Computed values

Formula & System & Method & Remark & Result \\
\hline
amorphous indium gallium zinc oxide with an atomic ratio of In:Ga:Zn = 1:1:4 & O atom (bonded to 4 Zn; 3.76 Å from the defect) at interstitial H (charge +1; as a hydroxyl; nearest metals Zn at 2.5 Å, Zn at 2.5 Å, Zn at 2.6 Å, Zn at 2.7 Å and Ga at 3.2 Å) & r²SCAN & not checked against measurements; a learned potential made the glass; without the cell's charged background, about 0.2 eV higher per unit of positive charge; with the core hole its sign may differ & initial-state O 1s binding-energy shift (relative to its element's mean in the defect-free film) -0.32 eV; initial-state O 1s binding-energy shift (relative to the same atom without the defect) 0.01 eV \\
a-InZnO (In:Zn = 1:3) & O atom (bonded to 1 In and 3 Zn; 3.44 Å from the defect) at an O vacancy holding one H (charge +1; as H on metal; the missing O was bonded to 1 In and 3 Zn; nearest metals Zn at 1.9 Å, Zn at 2.0 Å, In at 2.3 Å, Zn at 2.4 Å and Zn at 3.1 Å) & r²SCAN & not checked against measurements; a learned potential made the glass; without the cell's charged background, about 0.2 eV higher per unit of positive charge; with the core hole its sign may differ & initial-state O 1s binding-energy shift (relative to its element's mean in the defect-free film) 0.29 eV; initial-state O 1s binding-energy shift (relative to the same atom without the defect) 0.21 eV \\
amorphous indium gallium zinc oxide with an atomic ratio of In:Ga:Zn = 2:1:2 & O atom (bonded to 2 In and 2 Ga; 3.51 Å from the defect) at interstitial H (charge +1; as a hydroxyl; nearest metals In at 2.5 Å, Ga at 2.7 Å, In at 2.7 Å, In at 2.9 Å and Ga at 2.9 Å) & r²SCAN & not checked against measurements; a learned potential made the glass; without the cell's charged background, about 0.2 eV higher per unit of positive charge; with the core hole its sign may differ & initial-state O 1s binding-energy shift (relative to its element's mean in the defect-free film) 0.33 eV; initial-state O 1s binding-energy shift (relative to the same atom without the defect) 0.21 eV \\
amorphous Ga-Zn oxide (Ga:Zn = 2:1) & O atom (bonded to 2 Ga and 1 Zn; 2.75 Å from the defect) at an O vacancy holding two H (charge +2; as one H on metal and a hydroxyl; the missing O was bonded to 3 Ga; nearest metals Ga at 1.6 Å, Ga at 2.0 Å, Ga at 2.3 Å, Zn at 3.1 Å and Ga at 3.2 Å) & r²SCAN & not checked against measurements; a learned potential made the glass; without the cell's charged background, about 0.2 eV higher per unit of positive charge; with the core hole its sign may differ & initial-state O 1s binding-energy shift (relative to its element's mean in the defect-free film) -0.03 eV; initial-state O 1s binding-energy shift (relative to the same atom without the defect) 0.05 eV \\
amorphous In-Zn oxide (In:Zn = 5:1) & O atom (neighbours Zn at 1.98 Å (which has 4 O), In at 2.09 Å (5 O), In at 2.30 Å (6 O), In at 2.31 Å (5 O); 2.71 Å from the defect) at interstitial H (charge -1; as H on metal; nearest metals In at 1.8 Å, In at 2.6 Å, In at 2.7 Å, In at 3.0 Å and In at 3.1 Å) & r²SCAN & not checked against measurements; a learned potential made the glass; usually not the lowest form at this charge; without the cell's charged background, about 0.2 eV higher per unit of positive charge; with the core hole its sign may differ & initial-state O 1s binding-energy shift (relative to its element's mean in the defect-free film) 0.18 eV; initial-state O 1s binding-energy shift (relative to the same atom without the defect) -0.42 eV \\
amorphous In2O3 & O atom (bonded to 4 In; 3.35 Å from the defect) at interstitial H (charge +1; as a hydroxyl; nearest metals In at 2.6 Å, In at 2.8 Å, In at 2.9 Å, In at 3.2 Å and In at 3.3 Å) & r²SCAN & not checked against measurements; a learned potential made the glass; without the cell's charged background, about 0.2 eV higher per unit of positive charge; with the core hole its sign may differ & initial-state O 1s binding-energy shift (relative to its element's mean in the defect-free film) -0.10 eV; initial-state O 1s binding-energy shift (relative to the same atom without the defect) -0.06 eV \\
amorphous indium gallium zinc oxide with an atomic ratio of In:Ga:Zn = 3:1:1 & O atom (bonded to 2 In and 1 Ga; 3.55 Å from the defect) at an O vacancy (charge +2; the missing O was bonded to 2 In and 1 Zn; nearest metals In at 2.6 Å, In at 2.6 Å, Zn at 2.9 Å, Ga at 3.1 Å and In at 3.5 Å) & r²SCAN & not checked against measurements; a learned potential made the glass; includes a lasting rearrangement of the glass; without the cell's charged background, about 0.2 eV higher per unit of positive charge; with the core hole its sign may differ & initial-state O 1s binding-energy shift (relative to its element's mean in the defect-free film) -0.26 eV; initial-state O 1s binding-energy shift (relative to the same atom without the defect) -0.23 eV \\
a-InGaZnO4 & O atom (bonded to 1 In, 1 Ga and 1 Zn; 3.35 Å from the defect) at an O vacancy holding one H (charge +1; as H on metal; the missing O was bonded to 1 In, 2 Ga and 1 Zn; nearest metals Ga at 1.9 Å, Zn at 2.1 Å, In at 2.3 Å, Ga at 2.5 Å and Ga at 2.9 Å) & r²SCAN & not checked against measurements; a learned potential made the glass; without the cell's charged background, about 0.2 eV higher per unit of positive charge; with the core hole its sign may differ & initial-state O 1s binding-energy shift (relative to its element's mean in the defect-free film) -0.11 eV; initial-state O 1s binding-energy shift (relative to the same atom without the defect) 0.10 eV \\
a-InZnO (In:Zn = 2:1) & O atom (bonded to 3 In; 2.70 Å from the defect) at an O vacancy (charge 0; the missing O was bonded to 3 In and 1 Zn; nearest metals In at 1.7 Å, Zn at 1.8 Å, In at 2.2 Å, In at 3.0 Å and In at 3.3 Å) & r²SCAN & not checked against measurements; a learned potential made the glass; it may ionize in a larger cell; with the core hole its sign may differ & initial-state O 1s binding-energy shift (relative to its element's mean in the defect-free film) 0.06 eV; initial-state O 1s binding-energy shift (relative to the same atom without the defect) 0.26 eV \\
amorphous indium gallium zinc oxide with an atomic ratio of In:Ga:Zn = 1:3:6 & O atom (bonded to 2 In and 2 Zn; 2.83 Å from the defect) at an O vacancy (charge +2; the missing O was bonded to 4 Zn; nearest metals Zn at 2.2 Å, Zn at 2.3 Å, Zn at 2.5 Å, Zn at 2.6 Å and Zn at 2.7 Å) & r²SCAN & not checked against measurements; a learned potential made the glass; without the cell's charged background, about 0.2 eV higher per unit of positive charge; with the core hole its sign may differ & initial-state O 1s binding-energy shift (relative to its element's mean in the defect-free film) 0.19 eV; initial-state O 1s binding-energy shift (relative to the same atom without the defect) 0.43 eV \\
a-InGaO (In:Ga = 1:1) & O atom (bonded to 1 In and 2 Ga; 3.66 Å from the defect) at interstitial H (charge +1; as a hydroxyl; nearest metals In at 2.6 Å, In at 2.7 Å, Ga at 2.8 Å, In at 2.8 Å and Ga at 2.9 Å) & r²SCAN & not checked against measurements; a learned potential made the glass; without the cell's charged background, about 0.2 eV higher per unit of positive charge; with the core hole its sign may differ & initial-state O 1s binding-energy shift (relative to its element's mean in the defect-free film) 0.28 eV; initial-state O 1s binding-energy shift (relative to the same atom without the defect) 0.23 eV \\
amorphous indium gallium zinc oxide with an atomic ratio of In:Ga:Zn = 5:1:3 & O atom (bonded to 4 In; 2.93 Å from the defect) at an O vacancy (charge 0; the missing O was bonded to 2 In, 1 Ga and 1 Zn; nearest metals Ga at 1.7 Å, Zn at 1.7 Å, In at 2.5 Å, In at 3.0 Å and Ga at 3.5 Å) & r²SCAN & not checked against measurements; a learned potential made the glass; with the core hole its sign may differ & initial-state O 1s binding-energy shift (relative to its element's mean in the defect-free film) 0.30 eV; initial-state O 1s binding-energy shift (relative to the same atom without the defect) -0.01 eV \\
a-Al2O3 between tungsten (110) contacts & model's only O atom bonded to two W and one Al in the amorphous Al2O3 in a stack & PBEsol on r2SCAN geometries & atoms' shifts narrowly missed their lab check; one small model of the interface; the stack has a lower, rebuilt form; the shift's zero is unsure by a few tenths of an eV & initial-state O 1s binding-energy shift (relative to the mean line 3 to 5.5 Å from the metal in the amorphous Al2O3) 0.39 eV \\
amorphous indium gallium zinc oxide with an atomic ratio of In:Ga:Zn = 2:1:1 & O atom (neighbours Zn at 1.92 Å (which has 4 O), In at 2.06 Å (6 O), In at 2.13 Å (6 O), In at 2.23 Å (5 O); 3.37 Å from the defect) at an O vacancy holding one H (charge -1; as H on metal; the missing O was bonded to 1 In and 2 Ga; nearest metals Ga at 1.9 Å, In at 2.0 Å, Ga at 2.7 Å, Zn at 3.1 Å and Zn at 3.3 Å) & r²SCAN & not checked against measurements; a learned potential made the glass; it may ionize in a larger cell; metals trap two of the electrons, and in HSE06 such forms are almost never as stable as charge +1; without the cell's charged background, about 0.2 eV higher per unit of positive charge; with the core hole its sign may differ & initial-state O 1s binding-energy shift (relative to its element's mean in the defect-free film) 0.05 eV; initial-state O 1s binding-energy shift (relative to the same atom without the defect) -0.47 eV \\
a-InGaO (In:Ga = 1:2) & O atom (bonded to 3 Ga; 2.56 Å from the defect) at interstitial H (charge -1; as a hydroxyl; nearest metals Ga at 2.3 Å, Ga at 2.5 Å, In at 2.7 Å, Ga at 2.9 Å and In at 3.1 Å) & r²SCAN & not checked against measurements; a learned potential made the glass; metals trap two of the electrons, and in HSE06 such forms are almost never as stable as charge +1; without the cell's charged background, about 0.2 eV higher per unit of positive charge; with the core hole its sign may differ & initial-state O 1s binding-energy shift (relative to its element's mean in the defect-free film) -0.62 eV; initial-state O 1s binding-energy shift (relative to the same atom without the defect) 0.16 eV \\
amorphous indium gallium zinc oxide with an atomic ratio of In:Ga:Zn = 4:2:3 & O atom (bonded to 1 In, 1 Ga and 2 Zn; 2.70 Å from the defect) at interstitial H (charge -1; as H on metal; nearest metals In at 1.8 Å, In at 2.2 Å, Zn at 2.4 Å, In at 2.5 Å and In at 3.1 Å) & r²SCAN & not checked against measurements; a learned potential made the glass; usually not the lowest form at this charge; without the cell's charged background, about 0.2 eV higher per unit of positive charge; with the core hole its sign may differ & initial-state O 1s binding-energy shift (relative to its element's mean in the defect-free film) 0.47 eV; initial-state O 1s binding-energy shift (relative to the same atom without the defect) -0.17 eV \\